Q: What does r²SCAN+rVV10 give for a nanosheet of C (carbon) (R-3m, rhombohedral) (2 layers)?
A: The average nearest-neighbour interatomic distance is 1.419 Å, the z_max − z_min of the atomic positions is 3.597 Å and the average interlayer spacing is 3.597 Å.

Q: What does DFT-r2SCAN give for a nanosheet of ordered MgFeClI2.5Br0.5?
A: The average nearest-neighbour interatomic distance is 2.674 Å, the z_max − z_min of the atomic positions is 3.427 Å, the unit cell dimension a is 7.846 Å, the b is 13.77 Å, the mean nearest-neighbour (NN) distance of bromine for a coordination number of 3 is 2.682 Å and the mean nearest-neighbour (NN) distance of iodine for a coordination number of 3 is 2.857 Å.

Task: estimate the DFT-PBEsol result for the (10-10) face of MgCdZnTe3 (P63mc, hexagonal) (7.7 Å film).
Answer: average nearest-neighbour interatomic distance 2.675 Å, slab thickness between the outermost nuclei 5.906 Å and closest atom–atom distance 2.527 Å

Q: What does DFT-PBE give for the (10-11) face of Sn4As3 (R-3m, rhombohedral) (10.7 Å film)?
A: The average nearest-neighbour interatomic distance is 2.766 Å, the slab thickness between the outermost nuclei is 10.03 Å and the closest atom–atom distance is 2.721 Å.

Task: estimate the DFT-PBE result for the (100) face of IrNiGeSi (Pmn21, orthorhombic) (7.1 Å film).
Answer: average nearest-neighbour interatomic distance 2.338 Å, slab thickness between the outermost nuclei 5.628 Å and closest atom–atom distance 2.257 Å

Task: estimate the PBE+D3(BJ) result for a nanosheet of Janus SnSSe (1 layer).
Answer: average nearest-neighbour interatomic distance 2.638 Å, z_max − z_min of the atomic positions 3.081 Å and unit cell dimension a 3.740 Å

Task: estimate the r²SCAN+D3(BJ) result for a nanosheet of ordered SnS1.5Se0.5 (Cm, monoclinic) (3 layers).
Answer: average nearest-neighbour interatomic distance 2.592 Å, z_max − z_min of the atomic positions 15.18 Å and average interlayer spacing 6.053 Å

Q: What does DFT-PBE give for the (001) face of C54 titanium disilicide (4.3 Å film)?
A: The average nearest-neighbour interatomic distance is 2.486 Å, the slab thickness between the outermost nuclei is 2.229 Å and the closest atom–atom distance is 2.452 Å.

Q: What does DFT-PBE give for the (001) surface of rock-salt PbSe (Fm-3m) (15.5 Å film)?
A: The average nearest-neighbour interatomic distance is 2.972 Å, the slab thickness between the outermost nuclei is 12.29 Å and the closest atom–atom distance is 2.917 Å.

Q: What does rev-vdW-DF2 give for a nanosheet of Hf2VS3Te3 (Cm, monoclinic) (2 layers) (remark: doubtful)?
A: The average nearest-neighbour interatomic distance is 2.564 Å, the z_max − z_min of the atomic positions is 9.690 Å and the average interlayer spacing is 6.353 Å.

Q: What does DFT-PBEsol give for the (11-20) surface of wurtzite AlP (P63mc) (9.7 Å film)?
A: The average nearest-neighbour interatomic distance is 2.339 Å, the slab thickness between the outermost nuclei is 8.067 Å and the closest atom–atom distance is 2.302 Å.

Q: What does rev-vdW-DF2 give for a nanosheet of LiAgReI6 (R3, rhombohedral) (1 layer)?
A: The average nearest-neighbour interatomic distance is 2.793 Å, the z_max − z_min of the atomic positions is 3.231 Å and the unit cell dimension a is 7.190 Å.

Q: What does DFT-PBEsol give for the (0001) face of Mn3Ge (P63/mmc, hexagonal) (8.2 Å film)?
A: The average nearest-neighbour interatomic distance is 2.409 Å, the slab thickness between the outermost nuclei is 6.565 Å and the closest atom–atom distance is 2.364 Å.

Task: estimate the DFT-r2SCAN result for the (010) face of CoNiGeSi (Pmc21, orthorhombic) (11.6 Å film).
Answer: average nearest-neighbour interatomic distance 2.263 Å, slab thickness between the outermost nuclei 10.34 Å and closest atom–atom distance 2.212 Å

Task: estimate the DFT-PBEsol result for the (11-20) face of ordered Mg0.75Hg0.25S0.25Te0.75 (P3m1, trigonal) (8.9 Å film).
Answer: average nearest-neighbour interatomic distance 2.618 Å, slab thickness between the outermost nuclei 7.437 Å and closest atom–atom distance 2.353 Å

Q: What does DFT-PBEsol give for the (110) face of ordered Zr0.25Ti0.75N (P4/mmm, tetragonal) (8.6 Å film)?
A: The average nearest-neighbour interatomic distance is 2.036 Å, the slab thickness between the outermost nuclei is 6.749 Å and the closest atom–atom distance is 1.927 Å.

Q: What does DFT-PBEsol give for the (110) surface of PdNi3 (Pmmm) (4.1 Å film)?
A: The average nearest-neighbour interatomic distance is 2.430 Å, the slab thickness between the outermost nuclei is 2.255 Å and the closest atom–atom distance is 2.392 Å.

Q: What does DFT-PBE give for a (001) film of BaAgO2 (about 9 Å thick (on the ordered crystal's own axes), with Mg for the outermost Ba)?
A: The average nearest-neighbour interatomic distance is 2.080 Å, the z_max − z_min of the atomic positions is 6.944 Å and the separation between a replacement atom and the closest atom in the rest of the thin film is 1.928 Å.

Task: estimate the DFT (LDA) result for the (111) face of L12 Ni3Fe (Pm-3m, cubic) (8.0 Å film).
Answer: average nearest-neighbour interatomic distance 2.388 Å, slab thickness between the outermost nuclei 5.920 Å and closest atom–atom distance 2.365 Å

Task: estimate the DFT-PBE result for the (111) face of Cu3Au-type La3In (14.7 Å film).
Answer: average nearest-neighbour interatomic distance 3.464 Å, slab thickness between the outermost nuclei 11.70 Å and closest atom–atom distance 3.398 Å

Task: estimate the DFT-PBEsol result for the (100) surface of W4Mo (C2/m) (6.4 Å film).
Answer: average nearest-neighbour interatomic distance 2.606 Å, slab thickness between the outermost nuclei 4.847 Å and closest atom–atom distance 2.559 Å

Q: What does DFT-PBE give for the (010) face of Te2As2S (C2/m, monoclinic) (3.9 Å film)?
A: The average nearest-neighbour interatomic distance is 2.495 Å, the slab thickness between the outermost nuclei is 2.621 Å and the closest atom–atom distance is 2.282 Å.

Q: What does DFT-PBE give for the (11-20) face of ZnInAlO4 (R3m, rhombohedral) (8.2 Å film)?
A: The average nearest-neighbour interatomic distance is 1.924 Å, the slab thickness between the outermost nuclei is 6.854 Å and the closest atom–atom distance is 1.783 Å.

Task: estimate the DFT-PBEsol result for the (11-20) face of BaHfN2 (R3m, rhombohedral) (7.3 Å film).
Answer: average nearest-neighbour interatomic distance 2.125 Å, slab thickness between the outermost nuclei 6.282 Å and closest atom–atom distance 1.949 Å

Task: estimate the DFT-PBEsol result for the (001) face of orthorhombic lanthanum rhodate (8.1 Å film).
Answer: average nearest-neighbour interatomic distance 2.076 Å, slab thickness between the outermost nuclei 7.136 Å and closest atom–atom distance 1.973 Å

Task: estimate the DFT-r2SCAN result for the (001) surface of MgF2 (Pa-3) (9.9 Å film).
Answer: average nearest-neighbour interatomic distance 1.953 Å, slab thickness between the outermost nuclei 8.865 Å and closest atom–atom distance 1.883 Å

Task: estimate the DFT (LDA) result for the (001) face of alpha-cristobalite silica (15.5 Å film).
Answer: average nearest-neighbour interatomic distance 1.598 Å, slab thickness between the outermost nuclei 14.32 Å and closest atom–atom distance 1.520 Å

Q: What does DFT-PBEsol give for the (001) face of ordered Na0.5Li0.5VO3 (C2/c, monoclinic) (5.4 Å film)?
A: The average nearest-neighbour interatomic distance is 1.783 Å, the slab thickness between the outermost nuclei is 5.239 Å and the closest atom–atom distance is 1.633 Å.

Q: What does DFT-PBE give for the (100) face of ordered MnSi0.5Ge0.5 (P21, monoclinic) (13.8 Å film)?
A: The average nearest-neighbour interatomic distance is 2.357 Å, the slab thickness between the outermost nuclei is 12.64 Å and the closest atom–atom distance is 2.301 Å.

Q: What does DFT-PBE give for the (11-20) surface of CuPt-ordered InGaSb2 (R3m) (4.5 Å film)?
A: The average nearest-neighbour interatomic distance is 2.698 Å, the slab thickness between the outermost nuclei is 3.075 Å and the closest atom–atom distance is 2.646 Å.

Q: What does DFT-PBEsol give for the (110) face of LaSO (Cmce, orthorhombic) (5.4 Å film)?
A: The average nearest-neighbour interatomic distance is 2.145 Å, the slab thickness between the outermost nuclei is 4.395 Å and the closest atom–atom distance is 2.102 Å.

Q: What does DFT (LDA) give for the (11-20) face of ordered Ga0.25Al0.75As (R3m, rhombohedral) (10.0 Å film)?
A: The average nearest-neighbour interatomic distance is 2.421 Å, the slab thickness between the outermost nuclei is 8.422 Å and the closest atom–atom distance is 2.401 Å.